Within DFT-r2SCAN, Sc2PSe in Pmmn (+1.5% biaxial strain in the (001) plane) is found to have a density of states N(E) averaged over approximately E_F ± 0.2 eV of 0.355 states/eV per atom, an E_strain of 5.451 meV atom⁻¹ and an average in-plane stress (σ_xx + σ_yy)/2 (tensile > 0) of 2.853 GPa.

Ba2OsAs2 in I4/mmm was studied in DFT-r2SCAN, where its density of states N(E) averaged over approximately E_F ± 0.2 eV equals 0.457 states/eV per atom, its spin polarization near E_F equals -37.88 % and its largest local magnetic moment (spin contribution) equals 0.425 Bohr magnetons.

Mo2GaC MAX phase in P63/mmc was studied in LDA (VWN), where its density of states N(E) averaged over approximately E_F ± 0.2 eV equals 0.578 states/eV per atom.

Within DFT-HSE06, PtNi7 in P-6m2 (+1.5% uniaxial strain along [11-20]) (remark: doubtful: the cell isn't fully relaxed) is found to have a density of states N(E) averaged over approximately E_F ± 0.2 eV of 0.272 states/eV per atom, a spin polarization near E_F of -23.20 %, a largest local magnetic moment (spin contribution) of 1.110 Bohr magnetons, an E_strain of -24.14 meV atom⁻¹ and a uniaxial stress (tension positive) of 1.938 GPa.

Within HSE06+D3(BJ), Hf2PtS4Te2 in P3m1 is found to have a density of states N(E) averaged over approximately E_F ± 0.2 eV of 0.092 states/eV per atom.

Within LDA (VWN), HfPd2In in P4/mmm (-1.5% uniaxial strain along [100]) is found to have a density of states N(E) averaged over approximately E_F ± 0.2 eV of 0.514 states/eV per atom and an average Fermi velocity of 4.186 10⁵ m/s.

Ti2VSSe5 in P3m1 (+3% shear strain between [11-20] and [1-100]) was studied in OFR2, where its density of states N(E) averaged over approximately E_F ± 0.2 eV equals 0.353 states/eV per atom, its spin polarization near E_F equals 39.37 % and its largest local magnetic moment (spin contribution) equals 1.237 Bohr magnetons.

CTi2 in P-3m1 was studied in DFT-r2SCAN, where its density of states N(E) averaged over approximately E_F ± 0.2 eV equals 0.709 states/eV per atom, its average Fermi velocity equals 2.688 10⁵ m/s, its G_Hill equals 57.73 GPa, its Hill Young's modulus E_H equals 152.8 GPa, its single-crystal elastic constant C11 equals 361.1 GPa and its single-crystal elastic constant C12 equals 67.85 GPa.